Calculated properties

Task: estimate the DFT (r2SCAN) result for Y on a Hf site at the (-111) twin boundary of monoclinic HfO₂ (substituting for Hf 2.6 Å from the boundary plane, charge -1, one solute atom per 1.32 nm²) (remark: not checked against measurements; no finite-size charge correction; the two grains differ in potential).
Answer: E_seg relative to a substitutional site in bulk HfO₂ (negative if bound) -0.02 eV